Calculated properties

Task: estimate the DFT (r2SCAN) result for Te(Sb) in ordered GaAs₀.₅Sb₀.₅ [P3m1, no. 156] (1 in 9).
Answer: unit cell dimension a 4.182 Å, cell parameter along the c axis 6.872 Å, mean dopant-site bond length (CN = 4) 2.724 Å and atomic volume change ΔΩ/Ω_0 0.626 %

Task: estimate the DFT-PBEsol result for Sb(Sn) in MgAgAs-type ScAuSn (1 in 8).
Answer: unit cell dimension a 6.424 Å, mean dopant-site bond length (CN = 4) 2.809 Å and atomic volume change ΔΩ/Ω_0 0.232 %

Task: estimate the DFT-PBE result for ordered In₀.₇₅Ga₀.₂₅P [Cm, no. 8].
Answer: unit cell dimension a 15.32 Å, lattice constant b 4.124 Å and cell parameter along the c axis 7.147 Å

Task: estimate the DFT-PBE result for Au₅CuSn₆ [R3̄, no. 148].
Answer: unit cell dimension a 7.599 Å and cell parameter along the c axis 16.65 Å